Simulation summary

amorphous In-Ga-Zn oxide (In:Ga:Zn = 1:1:2), O atom (bonded to 1 In, 1 Ga and 2 Zn; 2.68 Å from the defect) at an O vacancy holding two H (charge 0; as two H on metals; the missing O was bonded to 2 In and 2 Zn; nearest metals Zn at 1.8 Å, In at 2.2 Å, In at 2.4 Å, Zn at 2.6 Å and Ga at 3.3 Å) / r²SCAN (remark: such values missed their lab check; a learned potential made the glass) / quadrupole coupling C_Q of ¹⁷O: -4.52 MHz / field-gradient asymmetry η: 0.53
amorphous oxide with a metal composition of In:Ga:Zn = 1:3:6, O atom (neighbours Ga at 1.82 Å (which has 4 O), Zn at 1.92 Å (4 O), In at 2.15 Å (5 O); 2.73 Å from the defect) at an O vacancy with one H 2.3 Å away (charge -1; as H on metal; the missing O was bonded to 1 Ga and 3 Zn; the metals nearest to the vacant site are Ga at 1.5 Å, Zn at 1.7 Å, Zn at 1.7 Å, Zn at 2.6 Å and In at 3.4 Å) / r²SCAN (remark: such values missed their lab check; a learned potential made the glass; metals trap two of the electrons, and in HSE06 such forms are almost never as stable as charge +1) / quadrupole coupling C_Q of ¹⁷O: 4.42 MHz / field-gradient asymmetry η: 0.21
Ga-Zn-O in the amorphous phase (Ga:Zn at. ratio 5:1), O atom (bonded to 2 Ga and 1 Zn; 3.77 Å from the defect) at interstitial H (charge +1; as a hydroxyl; nearest metals Ga at 2.5 Å, Ga at 2.5 Å, Ga at 2.8 Å, Zn at 3.1 Å and Zn at 3.3 Å) / LAK on r²SCAN geometries (remark: such values missed their lab check; a learned potential made the glass) / quadrupole coupling C_Q of ¹⁷O: 5.65 MHz
amorphous oxide with a metal composition of In:Ga:Zn = 3:2:1, O atom (bonded to 3 In; 3.03 Å from the defect) at an O vacancy (charge 0; the missing O was bonded to 2 In, 1 Ga and 1 Zn; nearest metals In at 1.7 Å, Ga at 1.8 Å, Zn at 2.2 Å, In at 2.4 Å and In at 3.4 Å) / HSE06 on r²SCAN geometries (remark: such values missed their lab check; a learned potential made the glass) / quadrupole coupling C_Q of ¹⁷O: 5.27 MHz
In-Zn-O in the amorphous phase (In:Zn at. ratio 5:1), O atom (bonded to 4 In; 2.79 Å from the defect) at an O vacancy holding two H (charge 0; as two H on metals; the missing O was bonded to 2 In and 1 Zn; nearest metals Zn at 1.9 Å, In at 2.2 Å, In at 2.4 Å, Zn at 3.2 Å and In at 3.4 Å) / HSE06 on r²SCAN geometries (remark: such values missed their lab check; a learned potential made the glass; the structure isn't a minimum in HSE06) / quadrupole coupling C_Q of ¹⁷O: 2.34 MHz
amorphous In-Ga-Zn oxide (In:Ga:Zn = 2:1:2), O atom (bonded to 2 In and 1 Ga at 1.85 to 2.25 Å), defect-free, quenched sample 7 / LAK on r²SCAN geometries (remark: such values missed their lab check; a learned potential made the glass) / quadrupole coupling C_Q of ¹⁷O: 4.28 MHz
a-Ga2O3, O atom (bonded to 3 Ga; 2.76 Å from the defect) (the higher in coupling of 2 such) at an O vacancy holding one H (charge +1; as H on metal; the missing O was bonded to 3 Ga; nearest metals Ga at 1.9 Å, Ga at 2.2 Å, Ga at 2.6 Å, Ga at 2.7 Å and Ga at 2.9 Å) / LAK on r²SCAN geometries (remark: such values missed their lab check; a learned potential made the glass) / quadrupole coupling C_Q of ¹⁷O: 4.90 MHz
amorphous In-Ga oxide (In:Ga = 1:2), O atom (bonded to 1 In and 2 Ga; 3.34 Å from the defect) at an O vacancy (charge 0; the missing O was bonded to 3 Ga; nearest metals Ga at 1.5 Å, Ga at 1.6 Å, Ga at 2.6 Å, In at 3.1 Å and Ga at 3.4 Å) / r²SCAN (remark: such values missed their lab check; a learned potential made the glass) / quadrupole coupling C_Q of ¹⁷O: 5.41 MHz / field-gradient asymmetry η: 0.40
amorphous oxide with a metal composition of In:Ga:Zn = 3:1:1, O atom (bonded to 2 In and 1 Zn; 2.44 Å from the defect) at an O vacancy with one H 2.7 Å away (charge -1; as H on metal; the missing O was bonded to 2 In and 1 Ga; the metals nearest to the vacant site are In at 1.5 Å, Ga at 1.7 Å, In at 2.9 Å, Zn at 3.2 Å and In at 3.3 Å) / HSE06 on r²SCAN geometries (remark: such values missed their lab check; a learned potential made the glass; metals trap two of the electrons, and in HSE06 such forms are almost never as stable as charge +1; includes a lasting rearrangement of the glass) / quadrupole coupling C_Q of ¹⁷O: 4.12 MHz
amorphous oxide with a metal composition of In:Ga:Zn = 2:3:1, O atom (bonded to 1 In and 2 Ga; 2.99 Å from the defect) at an O vacancy holding one H (charge +1; as H on metal; the missing O was bonded to 1 In and 2 Ga; nearest metals Ga at 1.6 Å, In at 2.5 Å, Ga at 2.8 Å, Ga at 2.8 Å and In at 3.2 Å) / HSE06 on r²SCAN geometries (remark: such values missed their lab check; a learned potential made the glass; includes a lasting rearrangement of the glass) / quadrupole coupling C_Q of ¹⁷O: 4.93 MHz
In-Ga-O in the amorphous phase (In:Ga at. ratio 1:1), O atom (bonded to 3 In; 2.89 Å from the defect) at an O vacancy (charge +2; the missing O was bonded to 3 In and 1 Ga; nearest metals In at 2.4 Å, In at 2.5 Å, Ga at 2.7 Å, In at 2.7 Å and Ga at 3.2 Å) / HSE06 on r²SCAN geometries (remark: such values missed their lab check; a learned potential made the glass; the structure isn't a minimum in HSE06) / quadrupole coupling C_Q of ¹⁷O: 5.49 MHz
amorphous oxide with a metal composition of In:Ga:Zn = 10:1:1, O atom (bonded to 3 In and 1 Zn; 2.68 Å from the defect) at an O vacancy with one H 2.5 Å away (charge -1; as H on metal; the missing O was bonded to 3 In and 1 Ga; the metals nearest to the vacant site are Ga at 1.6 Å, In at 2.1 Å, In at 2.2 Å, In at 2.4 Å and In at 3.6 Å) / r²SCAN (remark: such values missed their lab check; a learned potential made the glass; the structure isn't a minimum in HSE06; metals trap two of the electrons, and in HSE06 such forms are almost never as stable as charge +1) / quadrupole coupling C_Q of ¹⁷O: 1.24 MHz / field-gradient asymmetry η: 0.81
In-Zn-O in the amorphous phase (In:Zn at. ratio 1:5), O atom (bonded to 2 In and 2 Zn; 2.83 Å from the defect) at interstitial H (charge +1; as a hydroxyl; nearest metals Zn at 2.4 Å, Zn at 2.5 Å, Zn at 2.5 Å, Zn at 2.6 Å and Zn at 2.6 Å) / r²SCAN (remark: such values missed their lab check; a learned potential made the glass; includes a lasting rearrangement of the glass) / quadrupole coupling C_Q of ¹⁷O: 3.76 MHz / field-gradient asymmetry η: 0.12
In-Zn-O in the amorphous phase (In:Zn at. ratio 1:1), O atom (bonded to 2 In and 2 Zn at 1.92 to 2.17 Å), undefected host, quenched structure no. 6 / r²SCAN with semicore states (remark: such values missed their lab check; a learned potential made the glass) / quadrupole coupling C_Q of ¹⁷O: 2.04 MHz
Ga-Zn-O in the amorphous phase (Ga:Zn at. ratio 1:1), O atom (bonded to 2 Ga and 1 Zn; 3.24 Å from the defect) at interstitial H (charge -1; as H on metal; nearest metals Zn at 1.6 Å, Zn at 1.7 Å, Ga at 2.8 Å, Ga at 3.3 Å and Zn at 3.4 Å) / r²SCAN (remark: such values missed their lab check; a learned potential made the glass; usually not the lowest form at this charge; includes a lasting rearrangement of the glass) / quadrupole coupling C_Q of ¹⁷O: 4.89 MHz / field-gradient asymmetry η: 0.60
In-Ga-O in the amorphous phase (In:Ga at. ratio 2:1), O atom (bonded to 2 In and 1 Ga; 2.50 Å from the defect) at an O vacancy (charge +2; the missing O was bonded to 4 In; nearest metals In at 2.2 Å, In at 2.3 Å, In at 2.3 Å, In at 2.5 Å and In at 3.6 Å) / LAK on r²SCAN geometries (remark: such values missed their lab check; a learned potential made the glass) / quadrupole coupling C_Q of ¹⁷O: 4.30 MHz
amorphous In-Zn oxide (In:Zn = 2:1), O atom (bonded to 2 In and 2 Zn; 3.01 Å from the defect) at an O vacancy holding one H (charge -1; as H on metal; the missing O was bonded to 2 In and 2 Zn; nearest metals Zn at 1.8 Å, In at 1.8 Å, Zn at 2.3 Å, In at 2.3 Å and Zn at 3.3 Å) / HSE06 on r²SCAN geometries (remark: such values missed their lab check; a learned potential made the glass; the structure isn't a minimum in HSE06; it may ionize in a larger cell; metals trap two of the electrons, and in HSE06 such forms are almost never as stable as charge +1) / quadrupole coupling C_Q of ¹⁷O: 2.84 MHz
amorphous oxide with a metal composition of In:Ga:Zn = 3:1:2, O atom (bonded to 3 In and 1 Ga; to 2 In and 1 Ga without the defect; 2.28 Å from the defect) at interstitial H (charge -1; as H on metal; nearest metals Ga at 1.7 Å, In at 1.9 Å, In at 2.3 Å, Zn at 3.2 Å and Ga at 3.5 Å) / r²SCAN (remark: such values missed their lab check; a learned potential made the glass; usually not the lowest form at this charge) / quadrupole coupling C_Q of ¹⁷O: 2.63 MHz / field-gradient asymmetry η: 0.57
amorphous In-Ga-Zn oxide (In:Ga:Zn = 4:1:1), O atom (bonded to 2 In, 1 Ga and 1 Zn; 3.11 Å from the defect) at an O vacancy (charge 0; the missing O was bonded to 2 In and 1 Ga; nearest metals Ga at 1.6 Å, In at 1.8 Å, In at 2.5 Å, In at 3.3 Å and In at 3.5 Å) / HSE06 on r²SCAN geometries (remark: such values missed their lab check; a learned potential made the glass) / quadrupole coupling C_Q of ¹⁷O: -2.42 MHz
amorphous oxide with a metal composition of In:Ga:Zn = 1:2:1, O atom (bonded to 4 In at 2.10 to 2.23 Å), undefected host, quenched structure no. 5 / LAK on r²SCAN geometries (remark: such values missed their lab check; a learned potential made the glass) / quadrupole coupling C_Q of ¹⁷O: -2.22 MHz
Ga-Zn-O in the amorphous phase (Ga:Zn at. ratio 1:2), O atom (bonded to 1 Ga and 2 Zn; 3.29 Å from the defect) at an O vacancy holding one H (charge -1; as H on metal; the missing O was bonded to 4 Zn; nearest metals Zn at 1.7 Å, Zn at 2.0 Å, Zn at 2.3 Å, Zn at 2.7 Å and Zn at 3.3 Å) / HSE06 on r²SCAN geometries (remark: such values missed their lab check; a learned potential made the glass; it may ionize in a larger cell; metals trap two of the electrons, and in HSE06 such forms are almost never as stable as charge +1; includes a lasting rearrangement of the glass) / quadrupole coupling C_Q of ¹⁷O: 5.19 MHz
Ga-Zn-O in the amorphous phase (Ga:Zn at. ratio 1:5), O atom (bonded to 4 Zn; to 5 Zn without the defect; 3.74 Å from the defect) at interstitial H (charge -1; as a hydroxyl; nearest metals Zn at 2.3 Å, Zn at 2.4 Å, Zn at 2.6 Å, Ga at 2.6 Å and Zn at 2.6 Å) / HSE06 on r²SCAN geometries (remark: such values missed their lab check; a learned potential made the glass; metals trap two of the electrons, and in HSE06 such forms are almost never as stable as charge +1; includes a lasting rearrangement of the glass; the sign means little, as η is near 1) / quadrupole coupling C_Q of ¹⁷O: 2.11 MHz
In-Zn-O in the amorphous phase (In:Zn at. ratio 1:2), O atom (bonded to 1 In and 3 Zn at 1.98 to 2.33 Å), undefected host, quenched structure no. 5 / r²SCAN with semicore states (remark: such values missed their lab check; a learned potential made the glass) / quadrupole coupling C_Q of ¹⁷O: 3.57 MHz
amorphous In-Ga-Zn oxide (In:Ga:Zn = 1:4:1), O atom (bonded to 3 Ga; 2.73 Å from the defect) at an O vacancy (charge 0; the missing O was bonded to 3 Ga; nearest metals Ga at 1.4 Å, Ga at 1.7 Å, Ga at 2.0 Å, Ga at 3.3 Å and Ga at 3.7 Å) / HSE06 on r²SCAN geometries (remark: such values missed their lab check; a learned potential made the glass; includes a lasting rearrangement of the glass) / quadrupole coupling C_Q of ¹⁷O: 7.17 MHz
amorphous oxide with a metal composition of In:Ga:Zn = 5:1:6, O atom (bonded to 1 In and 3 Zn; 2.86 Å from the defect) at an O vacancy with one H 2.4 Å away (charge -1; as H on metal; the missing O was bonded to 1 In and 2 Zn; the metals nearest to the vacant site are Zn at 1.5 Å, Zn at 1.6 Å, In at 2.4 Å, Zn at 2.8 Å and Zn at 2.9 Å) / r²SCAN (remark: such values missed their lab check; a learned potential made the glass; it may ionize in a larger cell; metals trap two of the electrons, and in HSE06 such forms are almost never as stable as charge +1) / quadrupole coupling C_Q of ¹⁷O: 0.85 MHz / field-gradient asymmetry η: 0.81
amorphous Ga-Zn oxide (Ga:Zn = 2:1), O atom (bonded to 2 Ga and 1 Zn at 1.81 to 2.01 Å), defect-free, quenched sample 5 / LAK on r²SCAN geometries (remark: such values missed their lab check; a learned potential made the glass) / quadrupole coupling C_Q of ¹⁷O: 5.04 MHz
amorphous oxide with a metal composition of In:Ga:Zn = 2:1:1, O atom (bonded to 2 In and 1 Ga; 2.65 Å from the defect) at interstitial H (charge +1; as a hydroxyl; nearest metals Zn at 2.6 Å, In at 2.7 Å, In at 3.0 Å, In at 3.0 Å and In at 3.0 Å) / HSE06 on r²SCAN geometries (remark: such values missed their lab check; a learned potential made the glass; includes a lasting rearrangement of the glass) / quadrupole coupling C_Q of ¹⁷O: 4.02 MHz
a-InGaZnO4 (cooling rate 270 K/ps), O atom (bonded to 2 In and 1 Zn; 2.78 Å from the defect) at two interstitial H from a split H2 (charge 0; as one H on metal and a hydroxyl; the metals nearest to either H are Zn at 1.7 Å, In at 2.1 Å, Zn at 2.5 Å, Zn at 2.5 Å and In at 2.7 Å) / LAK on r²SCAN geometries (remark: such values missed their lab check; a learned potential made the glass) / quadrupole coupling C_Q of ¹⁷O: 4.23 MHz
In-Zn-O in the amorphous phase (In:Zn at. ratio 1:3), O atom (neighbours Zn at 1.96 Å (which has 4 O), Zn at 1.97 Å (3 O), Zn at 2.06 Å (5 O), In at 2.18 Å (4 O); 2.49 Å from the defect) at an O vacancy holding one H (charge -1; as H on metal; the missing O was bonded to 1 In and 3 Zn; nearest metals In at 1.7 Å, Zn at 1.9 Å, Zn at 2.0 Å, Zn at 2.2 Å and Zn at 3.1 Å) / HSE06 on r²SCAN geometries (remark: such values missed their lab check; a learned potential made the glass; it may ionize in a larger cell; metals trap two of the electrons, and in HSE06 such forms are almost never as stable as charge +1) / quadrupole coupling C_Q of ¹⁷O: 3.08 MHz / field-gradient asymmetry η: 0.54
In-Ga-O in the amorphous phase (In:Ga at. ratio 1:5), O atom (bonded to 1 In and 2 Ga; 2.56 Å from the defect) at an O vacancy (charge +2; the missing O was bonded to 1 In and 2 Ga; nearest metals Ga at 2.1 Å, Ga at 2.4 Å, In at 2.5 Å, Ga at 3.6 Å and Ga at 3.6 Å) / r²SCAN (remark: such values missed their lab check; a learned potential made the glass; includes a lasting rearrangement of the glass) / quadrupole coupling C_Q of ¹⁷O: 3.05 MHz / field-gradient asymmetry η: 0.37
a-In2O3, O atom (neighbours In at 2.06 Å (which has 5 O), In at 2.12 Å (6 O), In at 2.15 Å (6 O); 3.86 Å from the defect) at an O vacancy (charge +2; the missing O was bonded to 4 In; nearest metals In at 2.1 Å, In at 2.1 Å, In at 2.6 Å, In at 3.0 Å and In at 3.5 Å) / HSE06 on r²SCAN geometries (remark: such values missed their lab check; a learned potential made the glass) / quadrupole coupling C_Q of ¹⁷O: 5.15 MHz / field-gradient asymmetry η: 0.56
amorphous In-Ga-Zn oxide (In:Ga:Zn = 1:1:4), O atom (bonded to 1 Ga and 3 Zn; 2.78 Å from the defect) at interstitial H (charge -1; as a hydroxyl; nearest metals Zn at 2.5 Å, Zn at 2.7 Å, Zn at 2.8 Å, Zn at 2.8 Å and Ga at 3.0 Å) / r²SCAN (remark: such values missed their lab check; a learned potential made the glass; metals trap two of the electrons, and in HSE06 such forms are almost never as stable as charge +1) / quadrupole coupling C_Q of ¹⁷O: 3.46 MHz / field-gradient asymmetry η: 0.89